optB88-vdW//rev-vdW-DF2 predicts that the SiH3* → SiH2* + H* step on ruthenium/silicon-terminated CsCl-type RuSi(110) (remark: the same calculation in rev-vdW-DF2 missed its lab check) has a forward barrier Ea,fwd, referenced to the adsorbed reactant of 0.64 eV.

transition-state theory on optB88-vdW//r2SCAN+rVV10 gives the reaction RuCp2 → C10H9Ru* + H* (by C-H scission, and then H2O leaves to the gas, taking the surface's OH with it; RuCp2 = bis(cyclopentadienyl)ruthenium) on (0001) surface of wurtzite CoO bearing 5.7 bridging OH groups per square nanometre, representing cobalt native oxide (surface cell area 1.40 nm², p = 10 Pa) (remark: r2SCAN+rVV10 missed its lab check on sticking probabilities; a higher saddle may lie on the way; an unconfirmed saddle; an upper limit; from a constrained structure, not a true saddle; this method nearly closes the oxide's gap) a log10 of the net rate per site in s⁻¹ at 150 °C, for this reaction in the absence of competing ones of 0.4, a log10 of the net rate per site in s⁻¹ at 250 °C, for this reaction in the absence of competing ones of 0.7, a log10 of the net rate per site in s⁻¹ at 350 °C, for this reaction in the absence of competing ones of 0.8 and a log10 of the net rate per site in s⁻¹ at 450 °C, for this reaction in the absence of competing ones of 0.9.

rev-vdW-DF2 predicts that Co(CH3CH(CH2)NC(CH3)NCH(CH3)CH3)(iPr-amd) adsorbed on Co(0001) (iPr-amd: N,N'-diisopropylacetamidinate) has a net charge of the adsorbed species by Bader analysis of -1.04 e, a change in work function due to adsorption of one adsorbate per 1.33 nm² of -2.06 eV and a highest harmonic vibrational frequency of the adsorbate of 3109 cm^-1.

r2SCAN+rVV10 gives CH3 adsorbed on Ru(0001), with a full layer of H in fcc hollows (coverage 0.99 per nm², reacted: CH4 (with H from the surface, unbound)) (remark: not checked against measurements; other products may be lower) an adsorption energy with surface reaction, referenced to the gas-phase molecule (exothermic negative) of -1.94 eV.

r2SCAN ΔSCF on r2SCAN+rVV10 geometries predicts that an O atom (bonded to O of the surface; accepting 2 H bonds from O) of adsorbed atomic O on (0001)-oriented α-Al2O3 with its surface hydroxylated to 15.3 bridging OH per nm² (surface coverage 0.73 nm⁻²) has an initial-state contribution to the O 1s core-level shift relative to the substrate peak of 0.85 eV.

r2SCAN+rVV10//rev-vdW-DF2 predicts that the reaction Al(C2H5)2(EtCp)* → Al(C2H5)(EtCp)* + C2H5* on Al/Ni-terminated NiAl(110) (remark: this method puts whole depositions too far uphill; a bond is so stretched that an adsorbate may be little more than its pieces) has a reaction energy with each species adsorbed separately of 0.25 eV.

transition-state theory on rev-vdW-DF2//r2SCAN+rVV10 predicts that the reaction Mo(cht)(CO)3 → Mo(cht)(CO)2* + CO* (Mo(cht)(CO)3 = tricarbonyl(cycloheptatriene)molybdenum) at a full inhibitor layer of butanethiol (bound by BuSH → C4H9S* + ½ H2; 5.9 per nm²) on clean Mo(110) (surface cell area 1.54 nm², p = 10 Pa) (remark: not checked against measurements; from a constrained structure, not a true saddle; the final products' energy is unknown; the inhibitors move aside, over an unknown barrier; the top may be a constrained point on the way into the layer; with estimated vibrations) has a log10 of the net rate per site in s⁻¹ at 150 °C, for this reaction in the absence of competing ones of -72.3, a log10 of the net rate per site in s⁻¹ at 250 °C, for this reaction in the absence of competing ones of -59.3 and a log10 of the net rate per site in s⁻¹ at 350 °C, for this reaction in the absence of competing ones of -50.5.

scalar-relativistic r2SCAN predicts that a neutral Ga atom interacting with a neutral Xe atom in vacuum (for the lowest-energy unrestricted determinant found) has a difference between the numbers of majority- and minority-spin electrons at 0.7 Å of 3, a difference between the numbers of majority- and minority-spin electrons at 0.8 Å of 1, a difference between the numbers of majority- and minority-spin electrons at 0.9 Å of 1, a difference between the numbers of majority- and minority-spin electrons at 1 Å of 1, a difference between the numbers of majority- and minority-spin electrons at 1.1 Å of 1 and a difference between the numbers of majority- and minority-spin electrons at 1.2 Å of 1.

r2SCAN + Boltzmann transport with a constant relaxation time predicts that AuNaSn in Pnma, #62 (r²SCAN meta-GGA geometry, axes labelled c, a, b from longest to shortest) (remark: this method missed its lab check on Hall coefficients for a constant mean free path) has an ordinary Hall coefficient R0 at 295 K in a weak field parallel to a (negative for electron-like carriers) of 0.964 ×10⁻¹⁰ m³/C, an ordinary Hall coefficient R0 at 295 K in a weak field parallel to b (negative for electron-like carriers) of -1.52 ×10⁻¹⁰ m³/C, a low-field ordinary RH (295 K, H ∥ c) of -4.34 ×10⁻¹⁰ m³/C and a direction-averaged ordinary low-field Hall coefficient RH at 295 K (negative for electrons) of -1.63 ×10⁻¹⁰ m³/C.

DD-RSH-CAM predicts that Sb on Zr's site in ZrO2 in Pca21 has a nearest-neighbour distance dNN of Sb (neighbour: O), charge +1 of 1.94 Å, a Sb displacement from the ideal lattice site, charge state +1 of 0.22 Å, a nearest-neighbour distance dNN of Sb (neighbour: O), charge -1 of 2.03 Å and a Sb displacement from the ideal lattice site, charge state -1 of 0.22 Å.

r2SCAN meta-GGA predicts that an O atom (bonded to 1 In, 1 Ga and 2 Zn; 3.01 Å from the defect) at an O vacancy (charge +2; the missing O was bonded to 2 In, 1 Ga and 1 Zn; nearest metals In at 2.4 Å, In at 2.5 Å, Zn at 2.6 Å, Ga at 2.8 Å and Zn at 2.9 Å) in a-InGaZnO (In:Ga:Zn = 2:1:3) (remark: such values missed their lab check; a learned potential made the glass; the sign means little, as η is near 1) has an electric quadrupole coupling constant C_Q of the O-17 nucleus of -1.39 MHz and a quadrupolar asymmetry parameter ηQ of 0.91.

rev-vdW-DF2 gives the band of the bend of CH bonded to two C and Ru (mixed with the Si-O stretch of OH bonded to Ru and Si; the 5th highest in wavenumber of 5 such; 7 modes per cell) at the reacting site after the step O-H* + RuCp2 → O-Ru(C5H5)* + CpH on (101) surface of α-cristobalite SiO2 with 4.9 Q³ silanols/nm² (lateral cell size 1.6 nm²) (remark: such values missed their lab check in r2SCAN+rVV10; the product may have lower forms) an intensity-weighted ⟨ν̃_harm⟩ of 824 cm^-1.

r2SCAN + Boltzmann transport with a constant mean free path gives CuLuSb2 in P4/nmm, #129 (r2SCAN-optimized geometry) (remark: not checked against measurements) a transverse orbital magnetoresistance ratio averaged over three axes for field times mean free path of 100 T nm of 2.8 %, a transverse orbital magnetoresistance ratio averaged over three axes for field times mean free path of 1000 T nm of 61 %, a longitudinal orbital MR (three-axis average, field × mean free path = 100 T nm) of 1.9 % and a longitudinal orbital MR (three-axis average, field × mean free path = 1000 T nm) of 30 %.

r2SCAN meta-GGA gives polar orthorhombic (Pca21) HfO2 with Mg on 3.12% of the cation sites and compensating vacancies on 1.56% of the O sites ((111) film at +2% biaxial strain, one quasi-random Hf31MgO63 cell, lowest unconstrained path found for polarization reversal in 32 formula units) (remark: not checked against measurements; the path passes a structure below both polar states) a switching barrier Eb of 27.5 meV per formula unit.

r2SCAN ΔSCF on HSE06 geometries predicts that an O atom (bonded to 1 H at 1.02 Å and 2 Al at 1.75 to 1.81 Å; bonded to the added H; 3.6 Å into the amorphous Al2O3 from the interface) at interstitial H (charge +1; 4.1 Å into the amorphous Al2O3 from the interface) in a stack of non-crystalline Al2O3 layer over a non-crystalline In3GaZn2O8 underlayer (remark: atoms' shifts narrowly missed their lab check; one small model of the interface; includes a wider rearrangement of the stack; includes this model's interface dipole) has an O 1s BE shift (reference: mean peak position inside the amorphous In3GaZn2O8, defect absent) of 2.33 eV.

ωB97M-V//ωB97X-D3(BJ) gives gaseous GaMe2(NEtMe) (name: (ethylmethylamido)dimethylgallium) (remark: the ion is at best metastable) a gallium 4p content of the orbital containing the added electron in the relaxed negative ion of 46 %, a gallium 4s content of the orbital containing the added electron in the relaxed negative ion of 16 %, a hydrogen 1s content of the orbital containing the added electron in the relaxed negative ion of 8 %, a nitrogen 2p content of the orbital containing the added electron in the relaxed negative ion of 7 %, a carbon 2p content of the orbital containing the added electron in the relaxed negative ion of 6 % and an added-electron orbital character not attributable to occupied free-atom shells (geometry-optimized anion) of 14 %.